{"formula": "W2SSeTe2", "sg": "P3m1", "case": "pressure: 1 GPa", "xc": "GW (G0W0@PBE)", "computed Eg [eV]": 1.0}